DFT (r2SCAN) predicts that Mg<sub>6</sub>InAl in Amm2 has a ρ(300 K) of 8.4 μΩ-cm.
DFT (PBEsol) gives SrCaRh2Ge2 in P4mm a ρ(300 K) of 36.2 μΩ-cm.
DFT (PBEsol) predicts that LuRu<sub>2</sub> in Fd-3m (remark: doubtful) has a ρ(300 K) of 69.0 μΩ-cm.
DFT (r2SCAN) predicts that L21 ZrAu<sub>2</sub>In has a ρ(300 K) of 25.2 μΩ-cm.
DFT (r2SCAN) predicts that Rh2ZnB2 in I4/mmm, no. 139 has a ρ(300 K) of 11.6 μΩ-cm.
DFT (PBEsol) predicts that ScZrRh<sub>2</sub> in P4/mmm has a ρ(300 K) of 19.7 μΩ-cm.
DFT (PBEsol) predicts that Zr<sub>2</sub>RuSi<sub>2</sub> in Immm has a ρ(300 K) of 37.1 μΩ-cm.
DFT (r2SCAN) predicts that TaMo<sub>2</sub> in Cmcm (at the lattice parameters of WMo<sub>2</sub>) has a ρ(300 K) of 4.8 μΩ-cm.
DFT (r2SCAN) gives YRhPtPd in Pmmm a ρ(300 K) of 22.5 μΩ-cm.
DFT (PBEsol) gives Hf2Ta2Al3 in P6/mmm (remark: doubtful: two programs disagree under PBEsol) a ρ(300 K) of 46.3 μΩ-cm.
DFT (r2SCAN) predicts that PtAlSi in F-43m (remark: doubtful: two programs disagree under PBEsol) has a ρ(300 K) of 9.5 μΩ-cm.
DFT (r2SCAN) gives Sc2NbSi2 in P4/mbm a ρ(300 K) of 43.1 μΩ-cm.
DFT (PBEsol) gives YTaSb in P4/nmm a ρ(300 K) of 19.6 μΩ-cm.
DFT (PBEsol) gives Ti<sub>2</sub>MoPd in P4/mmm a ρ(300 K) of 21.4 μΩ-cm.
DFT (r2SCAN) gives Ir<sub>2</sub>ZnGe in P4/mmm a ρ(300 K) of 13.1 μΩ-cm.
DFT (r2SCAN) predicts that CaAg<sub>5</sub>Ga in I-4m2 has a ρ(300 K) of 21.6 μΩ-cm.